DFT results

compound; system; theory; remark; harmonic wavenumber of the band's lowest mode [cm-1]; harmonic wavenumber of the band's highest mode [cm-1]; harmonic wavenumber (as seen by a field normal to the surface) [cm-1]; harmonic wavenumber (as seen by a field parallel to the surface) [cm-1]
alpha-cristobalite SiO₂ (101) surface carrying 4.9 × 10¹⁴ single silanols/cm²; band of the antisymmetric C-H stretch of CH3 bonded to C (2 modes per cell) at the reacting site after the step O-SiMe3* + ZnEt2 → O-ZnEt* + SiMe3Et (earlier: SiMe3(NMe2) binds at O-H and loses NMe2 as HNMe2), lateral cell size 1.6 nm²; r2SCAN+rVV10; "such values missed their lab check in r2SCAN+rVV10; the product may have lower forms"; 3060; 3092; 3060; 3087
β-Si₃N₄(0001) surface terminated with 6.0 NH₂ and 6.0 NH per nm²; "band of the scissor of NH2 bonded to Hf (mixed with the scissor of NH2 bonded to Hf and Si; 3 modes per cell) at the reacting site before the step N-H* + N-Hf(NH2)3* → (N)2Hf(NH2)2* + NH3 (earlier: HfCl4 binds at N-H and loses Cl as HCl, then NH3 replaces the grafted group's Cl with NH2, releasing HCl (three times)), lateral cell size 1.5 nm²"; r2SCAN+rVV10; such values missed their lab check in r2SCAN+rVV10; 1534; 1569; 1565; 1537